Simulation summary

Formula; Space group; Functional; Lowest ω_opt(Γ) (< 0 if imaginary) [cm-1]; Direction-averaged optical dielectric constant; Direction-averaged n(0); Birefringence n_∥ − n_⊥ relative to the optic axis
Hf3SiO8; P-43m; r2SCAN; 84.87; 4.409; 2.100; 0.000